Relaxed structures from a DFT study of As on Ga's site near the interface of pseudomorphic In0.5Ga0.5As on InP(001)

They can include metastable forms and reference structures, such as a clean host or a free molecule. Learned potentials proposed many of the starting structures, and made any amorphous part.

A periodic cell (As57Ga23In72P40), relaxed in r2SCAN:
192
Lattice="11.8138 0 0 0 11.8138 0 0 0 35.5036" pbc="T T T"
As 4.373 1.571 0.758
As 10.278 1.572 0.761
As 1.531 4.339 0.758
As 7.439 4.338 0.761
As 4.372 7.48 0.761
As 10.282 7.476 0.757
As 1.531 10.244 0.761
As 7.436 10.248 0.757
In 5.903 0.002 2.197
In 11.811 0.001 2.197
Ga 2.951 2.955 2.227
Ga 8.858 2.955 2.235
In -0.001 5.907 2.198
In 5.905 5.908 2.197
Ga 2.951 8.862 2.235
Ga 8.858 8.861 2.221
As 1.602 1.461 3.671
As 7.505 1.46 3.678
As 4.301 4.447 3.671
As 10.212 4.449 3.679
As 1.601 7.366 3.679
As 7.511 7.373 3.668
As 10.206 10.348 3.667
As 4.302 10.357 3.679
In 0.002 2.951 5.125
In 5.901 2.956 5.125
Ga 8.86 5.916 5.146
In 5.91 8.861 5.123
In 11.807 8.86 5.123
Ga 8.857 11.804 5.145
Ga 2.948 0.004 5.153
Ga 2.955 5.904 5.152
As 4.314 1.479 6.605
As 10.228 1.458 6.587
As 1.589 4.428 6.604
As 7.489 4.445 6.588
As 4.325 7.382 6.596
As 10.224 7.386 6.61
As 1.578 10.339 6.597
As 7.492 10.336 6.609
Ga 8.858 2.949 8.011
Ga 2.952 8.86 8.038
In 5.899 0 8.082
Ga 2.951 2.954 8.065
In 0.004 5.907 8.081
In 5.911 5.914 8.084
Ga 8.858 8.861 8.066
In 11.805 11.806 8.086
As 1.59 1.481 9.536
As 7.495 1.519 9.5
As 4.313 4.427 9.535
As 10.223 4.381 9.494
As 1.611 7.396 9.521
As 7.51 7.391 9.55
As 4.291 10.326 9.523
As 10.206 10.328 9.553
Ga 8.875 5.851 10.948
Ga 8.843 0.049 10.958
In 0 2.953 11.014
In 5.902 2.954 11.013
Ga 2.959 5.914 10.99
In 0.004 8.841 11.004
In 5.896 8.875 11.001
Ga 2.942 11.807 10.992
As 10.308 7.225 12.399
As 7.403 10.485 12.408
As 4.298 1.472 12.463
As 10.218 1.465 12.473
As 1.606 4.436 12.462
As 7.499 4.443 12.469
As 4.323 7.378 12.474
As 1.574 10.346 12.476
Ga 2.955 2.958 13.901
Ga 8.858 2.956 13.915
Ga 2.95 8.864 13.911
As 8.869 8.871 13.904
In 5.866 0.05 13.988
In 11.805 0.004 13.974
In 0.038 5.862 13.982
In 5.915 5.912 13.966
As 1.604 1.513 15.407
As 7.501 1.526 15.42
As 4.303 4.408 15.406
As 10.216 4.389 15.418
As 1.6 7.419 15.409
As 4.298 10.31 15.411
As 7.494 7.379 15.496
As 10.228 10.365 15.515
Ga 2.948 0.006 16.845
Ga 2.955 5.915 16.842
Ga 8.838 0.056 16.896
In 0.005 2.949 16.923
In 5.9 2.972 16.922
Ga 8.884 5.873 16.885
In 0.019 8.85 16.946
In 5.89 8.888 16.942
As 4.362 1.383 18.335
As 1.544 4.538 18.335
As 4.358 7.29 18.346
As 10.273 1.403 18.372
As 7.446 4.525 18.363
As 10.274 7.284 18.355
As 1.55 10.446 18.351
As 7.445 10.451 18.356
In 2.952 2.96 19.897
In 8.859 2.966 19.933
In 2.955 8.867 19.911
In 8.859 8.867 19.908
In 0.001 0.004 19.957
In 5.898 0.013 19.959
In 0.008 5.908 19.957
In 5.904 5.917 19.954
P 1.471 1.508 21.403
P 7.373 1.503 21.415
P 4.435 4.412 21.402
P 10.347 4.422 21.418
P 1.471 7.413 21.409
P 7.375 7.415 21.406
P 4.436 10.322 21.411
P 10.343 10.318 21.407
In 2.951 0.009 22.866
In 8.859 0.002 22.868
In 0.002 2.959 22.909
In 5.903 2.961 22.908
In 2.954 5.911 22.865
In 8.859 5.92 22.87
In -0.001 8.864 22.908
In 5.907 8.868 22.909
P 4.422 1.476 24.36
P 10.33 1.473 24.357
P 1.483 4.444 24.36
P 7.388 4.446 24.357
P 4.424 7.381 24.357
P 10.331 7.384 24.363
P 7.389 10.35 24.362
P 1.481 10.351 24.357
In 5.905 0.006 25.836
In 11.812 0.005 25.835
In 2.952 2.959 25.837
In 8.859 2.959 25.833
In -0.001 5.912 25.836
In 5.905 5.913 25.836
In 2.952 8.866 25.834
In 8.859 8.867 25.839
P 1.474 1.481 27.307
P 7.381 1.482 27.306
P 4.431 4.436 27.308
P 10.337 4.435 27.306
P 1.474 7.389 27.307
P 7.381 7.388 27.308
P 4.43 10.342 27.307
P 10.338 10.343 27.309
In 2.952 0.004 28.784
In 8.858 0.005 28.785
In 5.905 2.958 28.784
In 11.812 2.958 28.783
In 2.952 5.912 28.784
In 8.859 5.911 28.785
In 5.905 8.865 28.784
In 11.812 8.864 28.784
P 4.423 1.489 30.256
P 10.33 1.489 30.256
P 1.481 4.426 30.256
P 7.388 4.426 30.256
P 4.423 7.396 30.256
P 10.33 7.396 30.256
P 1.481 10.333 30.256
P 7.388 10.333 30.256
In 5.905 0.004 31.712
In 11.812 0.003 31.712
In 5.905 5.91 31.712
In 11.812 5.91 31.712
In 2.951 2.957 31.754
In 8.858 2.957 31.752
In 2.952 8.864 31.752
In 8.858 8.864 31.754
P 1.468 1.456 33.207
P 7.376 1.457 33.205
P 4.435 4.457 33.207
P 10.341 4.456 33.205
P 1.47 7.363 33.205
P 7.375 7.363 33.207
P 4.434 10.364 33.206
P 10.342 10.364 33.207
In 2.951 0.001 34.712
In 8.858 0.004 34.711
In 5.906 2.956 34.658
In 11.811 2.955 34.659
In 2.952 5.91 34.712
In 8.858 5.908 34.711
In -0.001 8.862 34.658
In 5.903 8.863 34.658

A periodic cell (As57Ga23In72P40, charge +2), relaxed in r2SCAN:
192
Lattice="11.8138 0 0 0 11.8138 0 0 0 35.5036" pbc="T T T"
As 4.372 1.57 0.764
As 10.28 1.57 0.762
As 1.532 4.333 0.764
As 7.438 4.334 0.762
As 4.373 7.476 0.762
As 10.278 7.478 0.764
As 1.532 10.241 0.761
As 7.44 10.24 0.764
Ga 2.952 2.951 2.231
Ga 8.858 2.951 2.225
In 5.904 5.903 2.187
In 11.811 5.905 2.187
Ga 2.952 8.858 2.225
Ga 8.859 8.858 2.232
In 0 11.812 2.187
In 5.906 11.811 2.187
As 1.6 1.453 3.683
As 7.509 1.454 3.678
As 4.304 4.448 3.683
As 10.209 4.447 3.678
As 1.601 7.361 3.678
As 7.504 7.358 3.683
As 4.303 10.354 3.678
As 10.214 10.357 3.683
Ga 8.861 0.001 5.146
In 5.907 2.947 5.113
In 11.811 2.953 5.113
Ga 2.948 5.904 5.147
Ga 8.857 5.9 5.146
In 0.004 8.86 5.114
In 5.899 8.854 5.114
Ga 2.955 11.81 5.147
As 4.319 1.477 6.608
As 10.222 1.486 6.614
As 1.585 4.422 6.608
As 7.495 4.414 6.614
As 4.307 7.385 6.614
As 10.224 7.384 6.599
As 1.596 10.329 6.614
As 7.494 10.329 6.599
Ga 8.858 8.857 8.034
In 0.011 0.009 8.054
Ga 2.951 2.95 8.052
Ga 8.859 2.951 8.071
In 5.891 5.89 8.054
In 11.807 5.905 8.056
Ga 2.952 8.857 8.071
In 5.911 11.808 8.056
As 1.6 1.48 9.538
As 4.303 4.419 9.538
As 1.578 7.376 9.548
As 7.496 7.383 9.515
As 4.325 10.338 9.548
As 10.22 10.329 9.515
As 7.497 1.46 9.555
As 10.221 4.439 9.555
Ga 2.965 0.009 10.985
Ga 8.923 0.013 10.97
In 5.897 2.945 10.996
In 0.007 2.954 10.997
Ga 2.938 5.892 10.984
Ga 8.794 5.886 10.969
In 5.879 8.798 10.984
In 0.022 8.914 10.986
As 4.325 1.456 12.471
As 10.229 1.471 12.474
As 1.577 4.445 12.471
As 7.488 4.428 12.473
As 4.292 7.358 12.472
As 10.235 7.37 12.47
As 7.479 10.343 12.469
As 1.611 10.355 12.47
In 0.029 0.02 13.927
Ga 8.858 2.95 13.911
Ga 2.952 2.952 13.906
In 5.876 5.88 13.927
Ga 2.952 8.857 13.911
As 8.858 8.858 13.933
In 5.878 0.016 14.022
In 0.024 5.886 14.022
As 1.598 1.51 15.415
As 7.5 1.522 15.408
As 4.305 4.392 15.415
As 10.217 4.378 15.408
As 1.622 7.412 15.412
As 7.488 7.407 15.426
As 4.282 10.304 15.413
As 10.228 10.308 15.425
Ga 2.944 0.008 16.853
Ga 8.794 0.023 16.87
In 0.009 2.949 16.935
In 5.895 2.953 16.934
Ga 2.961 5.896 16.853
Ga 8.925 5.878 16.873
In 0.03 8.8 16.954
In 5.875 8.916 16.954
As 4.357 1.373 18.337
As 10.274 1.358 18.318
As 1.547 4.531 18.337
As 7.442 4.546 18.319
As 4.375 7.271 18.328
As 1.528 10.447 18.326
As 10.271 7.279 18.36
As 7.448 10.439 18.36
In 2.952 2.952 19.912
In 8.86 2.953 19.892
In 2.952 8.86 19.895
In 8.859 8.859 19.932
In 5.893 0.011 19.971
In 0.012 5.894 19.971
In 5.911 5.908 19.967
In 11.807 11.81 19.967
P 1.466 1.499 21.393
P 7.378 1.508 21.389
P 4.438 4.406 21.394
P 10.341 4.398 21.389
P 1.476 7.409 21.392
P 7.375 7.405 21.404
P 4.429 10.31 21.392
P 10.343 10.313 21.404
In 8.857 0.005 22.87
In 11.811 2.95 22.91
In 5.907 2.956 22.91
In 2.956 5.907 22.869
In 8.862 5.9 22.87
In 0.005 8.858 22.912
In 5.9 8.862 22.912
In 2.949 11.812 22.869
P 4.423 1.468 24.345
P 1.481 4.438 24.345
P 10.333 7.372 24.347
P 7.386 10.347 24.347
P 10.329 1.468 24.352
P 7.389 4.437 24.351
P 4.423 7.375 24.352
P 1.482 10.344 24.352
In 5.904 0.001 25.837
In 2.952 2.953 25.834
In 8.859 2.953 25.839
In 0 5.905 25.837
In 5.907 5.906 25.838
In 2.952 8.859 25.839
In 8.859 8.86 25.832
In 11.812 11.812 25.838
P 1.475 1.476 27.3
P 7.38 1.476 27.302
P 4.43 4.429 27.3
P 10.338 4.429 27.302
P 1.474 7.382 27.302
P 7.382 7.384 27.3
P 4.431 10.337 27.302
P 10.336 10.335 27.3
In 2.952 0 28.784
In 0 2.952 28.783
In 5.905 2.953 28.783
In 2.953 5.905 28.784
In 8.86 5.907 28.784
In 5.906 8.86 28.783
In 11.812 8.859 28.783
In 8.859 11.812 28.784
P 4.423 1.484 30.253
P 10.33 1.483 30.253
P 1.482 4.421 30.253
P 7.388 4.421 30.252
P 4.424 7.391 30.253
P 10.33 7.391 30.253
P 1.481 10.328 30.253
P 7.388 10.328 30.253
In -0.001 -0.001 31.709
In 5.906 -0.001 31.709
In 5.906 5.906 31.709
In 11.813 5.906 31.709
In 2.952 2.952 31.75
In 8.859 2.953 31.75
In 2.952 8.859 31.75
In 8.859 8.859 31.75
P 1.47 1.452 33.207
P 7.376 1.451 33.207
P 4.435 4.453 33.207
P 10.342 4.453 33.207
P 1.469 7.358 33.207
P 7.376 7.359 33.207
P 4.436 10.36 33.207
P 10.342 10.36 33.207
In 2.953 -0.001 34.707
In 0 2.952 34.653
In 5.905 2.951 34.653
In 2.951 5.905 34.707
In 8.859 5.906 34.707
In 5.906 8.859 34.654
In 11.812 8.859 34.654
In 8.859 11.812 34.707

A periodic cell (As57Ga23In72P40, charge +1, net moment 1 μB), relaxed in r2SCAN:
192
Lattice="11.8138 0 0 0 11.8138 0 0 0 35.5036" pbc="T T T"
As 4.369 1.576 0.761
As 10.276 1.575 0.761
As 1.53 4.339 0.761
As 7.436 4.34 0.762
As 4.369 7.482 0.761
As 10.275 7.483 0.762
As 1.529 10.246 0.762
As 7.436 10.248 0.762
In 5.902 0.005 2.195
In 11.808 0.004 2.194
Ga 2.95 2.958 2.233
Ga 8.856 2.958 2.234
In 5.903 5.912 2.194
In 11.81 5.911 2.192
Ga 2.949 8.864 2.234
Ga 8.855 8.867 2.233
As 1.594 1.465 3.676
As 7.502 1.465 3.678
As 4.296 4.459 3.678
As 10.206 4.458 3.676
As 1.595 7.37 3.677
As 7.5 7.375 3.678
As 4.297 10.364 3.678
As 10.204 10.364 3.679
In 5.902 2.964 5.124
In 11.808 2.962 5.123
In 5.899 8.871 5.128
In 11.809 8.869 5.123
Ga 2.944 0.006 5.156
Ga 8.85 0.006 5.158
Ga 2.945 5.914 5.157
Ga 8.855 5.919 5.151
As 4.304 1.494 6.599
As 10.214 1.494 6.601
As 1.576 4.439 6.609
As 7.484 4.451 6.598
As 4.298 7.403 6.606
As 10.218 7.397 6.603
As 1.576 10.345 6.608
As 7.487 10.342 6.61
In 5.891 0.013 8.073
In 11.795 0.006 8.076
Ga 2.942 2.962 8.067
Ga 8.847 2.973 8.052
In 5.897 5.93 8.073
In 11.805 5.923 8.079
Ga 2.939 8.873 8.076
Ga 8.858 8.863 8.072
As 1.576 1.493 9.53
As 7.479 1.52 9.508
As 4.298 4.449 9.525
As 10.206 4.442 9.535
As 7.461 7.428 9.54
As 4.299 10.347 9.533
As 10.174 10.373 9.537
As 1.568 7.408 9.554
Ga 2.947 0.017 10.987
In 5.884 2.963 10.996
In 11.797 2.958 11.011
Ga 2.964 5.934 10.997
Ga 8.784 5.894 10.962
In 11.8 8.936 11.001
Ga 8.742 11.81 11.013
In 5.971 8.994 11.064
As 10.192 1.466 12.441
As 1.632 4.413 12.444
As 10.248 7.319 12.417
As 4.341 7.42 12.434
As 4.316 1.465 12.459
As 7.494 4.421 12.47
As 1.609 10.352 12.476
As 7.633 10.301 12.553
In 11.807 0.014 13.909
Ga 2.968 2.934 13.922
Ga 8.878 2.942 13.933
In 5.89 5.902 13.903
Ga 2.971 8.845 13.928
In 5.963 11.779 13.865
In 0.058 5.848 13.956
As 9.687 8.039 14.736
As 1.59 1.492 15.404
As 7.468 1.514 15.384
As 4.313 4.412 15.402
As 10.216 4.398 15.414
As 1.601 7.417 15.41
As 4.323 10.345 15.364
As 10.214 10.356 15.449
As 7.467 7.331 15.5
Ga 2.967 -0.001 16.832
Ga 2.96 5.913 16.84
Ga 8.781 0.044 16.867
In 0.006 2.95 16.916
In 5.894 2.95 16.912
Ga 8.839 5.819 16.939
In 5.884 8.937 16.926
In 0.045 8.886 16.971
As 4.362 1.375 18.331
As 10.282 1.358 18.323
As 1.55 4.53 18.327
As 4.396 7.278 18.316
As 10.282 7.274 18.34
As 7.433 4.458 18.398
As 1.597 10.448 18.366
As 7.455 10.437 18.366
In 8.879 2.907 19.937
In 2.953 2.951 19.902
In 2.988 8.841 19.914
In 8.879 8.838 19.917
In 5.898 0.004 19.962
In 0.011 5.899 19.957
In 5.91 5.9 19.965
In 0.011 11.805 19.954
P 1.472 1.499 21.399
P 7.377 1.477 21.42
P 4.434 4.401 21.401
P 10.354 4.397 21.401
P 1.484 7.398 21.398
P 7.379 7.401 21.405
P 4.447 10.309 21.411
P 10.352 10.309 21.4
In 0.007 2.949 22.913
In 5.909 2.951 22.91
In 2.957 5.899 22.872
In 8.866 5.897 22.865
In 0.011 8.853 22.904
In 5.915 8.856 22.917
In 2.953 11.81 22.866
In 8.867 11.796 22.879
P 10.338 7.37 24.349
P 4.426 1.464 24.354
P 10.335 1.463 24.356
P 1.486 4.433 24.36
P 7.393 4.434 24.355
P 4.428 7.371 24.357
P 1.485 10.341 24.355
P 7.396 10.335 24.366
In 2.958 2.948 25.839
In 8.863 2.948 25.836
In 0.002 5.903 25.838
In 5.91 5.903 25.838
In 8.869 8.849 25.84
In 2.956 8.857 25.837
In 0.003 11.809 25.838
In 5.909 11.81 25.837
P 1.477 1.473 27.307
P 7.383 1.474 27.306
P 4.434 4.427 27.306
P 10.339 4.427 27.305
P 1.477 7.381 27.306
P 7.385 7.378 27.308
P 4.433 10.335 27.306
P 10.342 10.333 27.307
In 0.001 2.951 28.784
In 5.908 2.951 28.785
In 2.955 5.905 28.784
In 8.862 5.902 28.787
In 0.003 8.858 28.786
In 5.909 8.858 28.783
In 2.955 11.811 28.786
In 8.861 11.811 28.784
P 4.424 1.484 30.256
P 10.331 1.484 30.255
P 1.482 4.421 30.255
P 7.389 4.42 30.257
P 4.425 7.391 30.255
P 10.331 7.391 30.256
P 1.483 10.328 30.257
P 7.389 10.328 30.256
In -0.001 0 31.711
In 5.906 0 31.711
In 0 5.906 31.711
In 5.906 5.907 31.711
In 2.953 2.953 31.753
In 8.86 2.952 31.753
In 2.954 8.86 31.753
In 8.86 8.86 31.753
P 1.468 1.454 33.207
P 7.375 1.454 33.208
P 4.435 4.455 33.207
P 10.341 4.455 33.208
P 1.469 7.361 33.208
P 7.375 7.361 33.208
P 4.435 10.362 33.208
P 10.341 10.362 33.208
In 2.951 0.002 34.711
In 8.858 0.002 34.71
In 5.905 2.956 34.657
In 11.812 2.955 34.657
In 2.952 5.909 34.71
In 8.858 5.909 34.711
In 5.905 8.862 34.657
In 11.812 8.862 34.657

A periodic cell (As57Ga23In72P40, charge +2), relaxed in HSE06:
192
Lattice="11.8138 0 0 0 11.8138 0 0 0 35.5036" pbc="T T T"
As 4.375 1.567 0.747
As 10.283 1.567 0.745
As 1.531 4.341 0.746
As 7.437 4.342 0.744
As 4.376 7.473 0.744
As 10.281 7.474 0.746
As 1.531 10.249 0.744
As 7.439 10.247 0.746
In 0.002 0.002 2.175
In 5.908 0 2.175
Ga 2.953 2.954 2.214
Ga 8.86 2.954 2.209
In -0.001 5.908 2.175
In 5.905 5.907 2.175
Ga 2.953 8.861 2.209
Ga 8.86 8.861 2.215
As 1.597 1.459 3.673
As 7.505 1.46 3.667
As 4.31 4.45 3.673
As 10.215 4.449 3.668
As 1.598 7.367 3.667
As 7.501 7.364 3.672
As 4.309 10.356 3.668
As 10.22 10.359 3.672
Ga 2.958 0.001 5.138
Ga 8.863 0.006 5.137
In -0.001 2.957 5.107
In 5.908 2.952 5.107
Ga 2.95 5.908 5.138
Ga 8.858 5.903 5.137
In 0.006 8.864 5.107
In 5.901 8.859 5.107
As 4.325 1.481 6.605
As 10.228 1.49 6.611
As 1.582 4.428 6.605
As 7.493 4.419 6.61
As 4.313 7.39 6.61
As 10.23 7.388 6.595
As 1.594 10.333 6.609
As 7.491 10.335 6.595
Ga 8.861 8.861 8.032
In 0.014 0.014 8.053
Ga 2.953 2.955 8.05
Ga 8.861 2.955 8.071
In 5.893 5.894 8.053
In 11.808 5.91 8.056
Ga 2.953 8.862 8.07
In 5.913 11.812 8.056
As 1.598 1.486 9.541
As 4.309 4.424 9.542
As 7.493 7.389 9.517
As 10.228 10.334 9.517
As 7.495 1.463 9.559
As 10.226 4.446 9.56
As 1.574 7.381 9.552
As 4.333 10.342 9.552
Ga 2.967 0.013 10.989
Ga 8.928 0.017 10.976
In 5.899 2.949 11.001
In 0.008 2.959 11.001
Ga 2.94 5.896 10.99
Ga 8.792 5.892 10.976
In 5.881 8.801 10.99
In 0.025 8.922 10.99
As 4.333 1.46 12.48
As 10.235 1.478 12.482
As 1.574 4.449 12.48
As 7.485 4.431 12.482
As 4.297 7.364 12.48
As 10.236 7.385 12.488
As 7.485 10.338 12.487
As 1.61 10.359 12.48
In 0.028 0.022 13.933
Ga 2.953 2.954 13.919
Ga 8.86 2.954 13.924
In 5.877 5.885 13.934
Ga 2.953 8.861 13.924
As 8.859 8.861 13.945
In 5.879 0.018 14.034
In 0.026 5.89 14.035
As 1.593 1.508 15.427
As 7.497 1.524 15.422
As 4.313 4.399 15.428
As 10.223 4.385 15.422
As 1.62 7.412 15.427
As 7.491 7.416 15.431
As 4.286 10.31 15.427
As 10.228 10.306 15.43
Ga 2.943 0.01 16.874
Ga 8.792 0.025 16.891
In 0.01 2.951 16.947
In 5.896 2.956 16.947
Ga 2.962 5.898 16.874
Ga 8.927 5.883 16.891
In 0.03 8.8 16.965
In 5.876 8.921 16.965
As 10.278 1.364 18.336
As 7.44 4.544 18.337
As 4.381 7.28 18.345
As 1.524 10.442 18.345
As 4.361 1.381 18.357
As 1.544 4.527 18.357
As 10.274 7.287 18.38
As 7.445 10.434 18.38
In 2.953 2.954 19.933
In 8.859 2.954 19.909
In 2.953 8.861 19.913
In 5.893 0.012 19.987
In 0.012 5.895 19.987
In 5.912 5.91 19.982
In 8.859 8.861 19.953
In 11.807 11.811 19.982
P 1.467 1.498 21.407
P 7.379 1.507 21.402
P 4.438 4.41 21.407
P 10.34 4.401 21.402
P 1.477 7.408 21.405
P 7.376 7.404 21.419
P 4.428 10.313 21.405
P 10.343 10.317 21.419
In 2.949 0 22.882
In 8.857 0.007 22.883
In 5.908 2.957 22.918
In 11.811 2.951 22.919
In 2.956 5.908 22.882
In 8.863 5.901 22.883
In 0.005 8.859 22.921
In 5.9 8.863 22.921
P 4.425 1.47 24.352
P 10.33 1.471 24.359
P 1.481 4.438 24.352
P 7.389 4.437 24.359
P 4.424 7.377 24.359
P 10.334 7.374 24.354
P 1.482 10.345 24.359
P 7.386 10.348 24.354
In 5.905 0.002 25.841
In 11.812 0 25.843
In 2.953 2.954 25.837
In 8.86 2.954 25.844
In 0.001 5.906 25.841
In 5.907 5.908 25.843
In 2.953 8.861 25.843
In 8.86 8.861 25.836
P 1.476 1.478 27.301
P 7.381 1.477 27.303
P 4.43 4.43 27.301
P 10.339 4.431 27.303
P 1.475 7.383 27.303
P 7.383 7.386 27.301
P 4.431 10.338 27.303
P 10.336 10.336 27.301
In 2.953 0.001 28.781
In 8.86 0 28.781
In 0 2.954 28.781
In 5.906 2.954 28.78
In 2.953 5.907 28.781
In 8.86 5.908 28.781
In -0.001 8.861 28.78
In 5.907 8.861 28.78
P 4.425 1.485 30.247
P 10.332 1.484 30.247
P 1.482 4.424 30.247
P 7.388 4.424 30.247
P 4.425 7.391 30.247
P 10.332 7.391 30.247
P 1.481 10.33 30.247
P 7.388 10.33 30.247
In 0 0.001 31.702
In 5.907 0.001 31.702
In 2.953 2.954 31.739
In 8.86 2.954 31.739
In 0 5.908 31.702
In 5.907 5.908 31.702
In 2.953 8.861 31.739
In 8.86 8.861 31.739
P 1.471 1.456 33.194
P 7.377 1.456 33.195
P 4.435 4.452 33.194
P 10.342 4.453 33.195
P 1.47 7.363 33.195
P 7.378 7.363 33.194
P 4.436 10.359 33.195
P 10.342 10.359 33.194
In 0 2.954 34.64
In 5.906 2.954 34.64
In -0.001 8.861 34.64
In 5.907 8.861 34.64
In 2.954 0.001 34.688
In 8.861 0 34.688
In 2.953 5.907 34.688
In 8.86 5.908 34.688

A periodic cell (As57Ga23In72P40, charge +1, net moment 1 μB), relaxed in HSE06:
192
Lattice="11.8138 0 0 0 11.8138 0 0 0 35.5036" pbc="T T T"
As 4.376 1.567 0.743
As 10.282 1.567 0.744
As 1.53 4.343 0.743
As 7.437 4.343 0.743
As 4.375 7.474 0.744
As 10.283 7.473 0.743
As 1.531 10.249 0.743
As 7.437 10.25 0.743
In 0 0.002 2.179
In 5.906 0.001 2.179
Ga 2.953 2.955 2.213
Ga 8.86 2.955 2.214
In 0 5.908 2.179
In 5.906 5.908 2.179
Ga 2.953 8.862 2.214
Ga 8.86 8.862 2.211
As 1.598 1.461 3.666
As 7.503 1.46 3.667
As 4.309 4.448 3.667
As 10.216 4.448 3.667
As 1.597 7.367 3.667
As 7.504 7.369 3.665
As 4.309 10.356 3.667
As 10.216 10.354 3.665
Ga 2.953 0.002 5.141
Ga 8.86 -0.001 5.138
In 0 2.954 5.112
In 5.905 2.954 5.112
Ga 2.953 5.907 5.141
Ga 8.859 5.91 5.138
In 0 8.862 5.112
In 5.906 8.86 5.111
As 4.322 1.48 6.602
As 10.23 1.476 6.598
As 1.585 4.428 6.602
As 7.49 4.432 6.598
As 4.323 7.386 6.601
As 10.23 7.387 6.6
As 1.584 10.336 6.601
As 7.491 10.335 6.6
Ga 8.86 2.954 8.043
Ga 8.86 8.861 8.05
In 0.003 0.003 8.068
In 5.906 0 8.066
Ga 2.953 2.954 8.057
In 0 5.908 8.066
In 5.903 5.905 8.068
Ga 2.953 8.861 8.052
As 1.592 1.482 9.539
As 7.493 1.491 9.531
As 4.314 4.425 9.539
As 10.227 4.416 9.531
As 1.593 7.386 9.536
As 7.5 7.389 9.537
As 4.314 10.334 9.536
As 10.22 10.331 9.537
Ga 2.955 0.003 10.993
Ga 8.883 0.031 10.971
In 0.004 2.954 11.008
In 5.902 2.953 11.008
Ga 2.951 5.904 10.993
Ga 8.837 5.876 10.971
In 5.888 8.839 10.996
In 0.018 8.881 10.996
As 10.287 7.301 12.447
As 7.434 10.419 12.447
As 4.317 1.467 12.473
As 10.229 1.47 12.481
As 1.59 4.439 12.473
As 7.492 4.436 12.481
As 4.314 7.37 12.481
As 1.592 10.35 12.481
Ga 2.953 2.953 13.916
Ga 8.86 2.953 13.926
Ga 2.953 8.86 13.924
As 8.861 8.86 13.927
In 0.01 0.01 13.955
In 5.871 0.035 14.014
In 0.036 5.871 14.014
In 5.897 5.896 13.955
As 1.595 1.505 15.423
As 7.498 1.52 15.427
As 4.312 4.401 15.423
As 10.223 4.386 15.427
As 1.611 7.411 15.425
As 4.296 10.309 15.425
As 7.489 7.391 15.473
As 10.232 10.329 15.473
Ga 2.946 0.004 16.868
Ga 8.816 0.03 16.897
In 0.008 2.947 16.941
In 5.899 2.96 16.941
Ga 2.961 5.903 16.869
Ga 8.905 5.877 16.897
In 0.024 8.82 16.959
In 5.883 8.9 16.959
As 4.363 1.381 18.355
As 10.277 1.379 18.359
As 1.543 4.526 18.355
As 7.443 4.528 18.359
As 4.372 7.285 18.356
As 10.276 7.285 18.377
As 1.534 10.437 18.355
As 7.444 10.436 18.377
In 2.953 2.954 19.924
In 8.86 2.954 19.927
In 2.953 8.861 19.921
In 8.86 8.861 19.939
In 5.896 0.009 19.979
In 0.011 5.898 19.979
In 5.909 5.91 19.975
In 11.811 11.811 19.975
P 1.469 1.499 21.411
P 7.377 1.501 21.414
P 4.437 4.41 21.411
P 10.343 4.407 21.414
P 1.474 7.407 21.413
P 7.376 7.406 21.419
P 4.432 10.316 21.413
P 10.344 10.316 21.418
In 2.951 0.001 22.878
In 8.858 0.002 22.881
In 0 2.952 22.916
In 5.906 2.956 22.916
In 2.956 5.907 22.878
In 8.862 5.907 22.881
In 0.003 8.859 22.917
In 5.904 8.863 22.917
P 4.424 1.471 24.358
P 10.331 1.47 24.36
P 1.482 4.438 24.358
P 7.388 4.439 24.36
P 4.424 7.377 24.361
P 10.333 7.377 24.36
P 1.482 10.345 24.361
P 7.387 10.346 24.36
In -0.001 0.001 25.84
In 5.905 0.002 25.839
In 2.953 2.955 25.838
In 8.86 2.955 25.839
In 0.001 5.907 25.839
In 5.907 5.908 25.84
In 2.953 8.861 25.839
In 8.86 8.862 25.838
P 1.475 1.478 27.303
P 7.381 1.478 27.304
P 4.431 4.431 27.303
P 10.338 4.431 27.304
P 1.475 7.385 27.304
P 7.382 7.385 27.304
P 4.431 10.339 27.304
P 10.337 10.338 27.304
In 2.953 0.002 28.78
In 8.859 0.001 28.78
In 0 2.955 28.779
In 5.906 2.955 28.779
In 2.953 5.908 28.78
In 8.86 5.908 28.78
In -0.001 8.861 28.779
In 5.907 8.862 28.779
P 4.424 1.486 30.248
P 10.331 1.485 30.247
P 1.481 4.425 30.248
P 7.388 4.425 30.247
P 4.425 7.392 30.247
P 10.331 7.392 30.248
P 1.481 10.332 30.247
P 7.388 10.332 30.248
In -0.001 0.002 31.702
In 5.906 0.002 31.702
In 2.953 2.955 31.74
In 8.86 2.955 31.739
In 0 5.908 31.702
In 5.906 5.909 31.702
In 2.953 8.862 31.739
In 8.86 8.862 31.74
P 1.47 1.457 33.194
P 7.377 1.457 33.193
P 4.435 4.453 33.194
P 10.342 4.453 33.193
P 1.47 7.364 33.193
P 7.377 7.364 33.194
P 4.435 10.36 33.193
P 10.342 10.36 33.194
In -0.001 2.955 34.642
In 5.906 2.955 34.642
In 0 8.862 34.642
In 5.906 8.862 34.642
In 2.953 0.002 34.69
In 8.86 0.002 34.69
In 2.953 5.909 34.69
In 8.86 5.908 34.69
